MoTeSe in #164
functional: a fit to the RPA's screening (on r²SCAN's bands)
range-separation parameter of the model dielectric function: 1.32 Å⁻¹